According to PBEsol ΔSCF on r²SCAN+rVV10 geometries, a surface O atom (bonded to H, and to C of the adsorbate; donating an H bond to O; 1.0 Å above the adsorbate-free surface's top heavy atom) beside reacted HCHO (turned into CH3O2 (with OH from the slab, on Si)) on OH-terminated α-quartz SiO2(0001) with 9.7 OH nm⁻² as geminal silanols (coverage 0.70 × 10¹⁴ cm⁻²) (remark: its lab check passed, but had no case like this; other products may be lower) has a core-level O 1s binding energy (from the vacuum level of the adsorbate-free surface, calibrated to one measured line) of 538.48 eV and a core-level O 1s binding-energy shift (relative to the substrate's own line) of 0.50 eV.
According to PBEsol ΔSCF on r²SCAN+rVV10 geometries, an O atom (bonded to H and C, and to Hf of the surface; donating an H bond to F) of intact adsorbed MeOH on fluorinated monoclinic HfO2(-111), with 18.3 F per nm² (coverage 0.76 per nm²) (remark: its lab check passed, but had no case like this; the surface is metastable, as it has a lower form; a bond of the surface opens) has a core-level O 1s binding energy (from the vacuum level of the adsorbate-free surface, calibrated to one measured line) of 540.03 eV and a core-level O 1s binding-energy shift (relative to the substrate's own line) of 2.20 eV.
According to r²SCAN ΔSCF on r²SCAN+rVV10 geometries, a surface O atom (bonded to H and 2 Al, and to Ta of the adsorbate; donating 2 H bonds to O; level with the adsorbate-free surface's top heavy atom; O-Al 1.88 to 2.02 Å, O-adsorbate Ta 2.30 Å) beside the adsorbed product of the step O-H* + TaCl5 → O-TaCl4* + HCl on hydroxylated (0001) surface of α-Al2O3 with a bridging OH density of 15.3 nm⁻² (coverage 0.73 × 10¹⁴ cm⁻²) (remark: its lab check passed, but had no case like this; the product may have lower forms) has a core-level O 1s binding energy (from the vacuum level of the adsorbate-free surface, calibrated to one measured line) of 535.99 eV, a core-level O 1s binding-energy shift (relative to the substrate's own line) of 1.75 eV, an initial-state part of the O 1s shift (relative to the substrate's own line) of 1.49 eV and a final-state (screening) part of the O 1s shift (relative to the substrate's own line) of 0.26 eV.
According to PBEsol ΔSCF on r²SCAN+rVV10 geometries, a surface O atom (bonded to Ir, and to Si of the adsorbate; 0.8 Å above the adsorbate-free surface's top heavy atom) beside reacted Si(OEt)4 (split into C6H15O3Si (on Ir and O) and C2H5O (on Ir)) on Ir(111) surface with a 1/4 ML (2×2) oxygen overlayer in fcc hollow sites (coverage 0.98 × 10¹⁴ cm⁻²) (remark: its lab check passed, but had no case like this; other products may be lower) has a core-level O 1s binding energy (from the Fermi level, calibrated to one measured line) of 529.70 eV.
According to PBEsol ΔSCF on r²SCAN+rVV10 geometries, an O atom (in C3H2CoNO4; bonded to C; one of 3 alike) of reacted Co(CO)3(NO) (turned into C3HCoNO4 (with H from the slab, on H and Ru)) on Ru(0001) slab with H adatoms in threefold fcc sites at full monolayer coverage (coverage 0.99 × 10¹⁴ cm⁻²) (remark: its lab check passed, but had no case like this; other products may be lower; a charge-transfer final state, so the main line may lie higher) has a core-level O 1s binding energy (from the Fermi level, calibrated to one measured line) of 533.12 eV.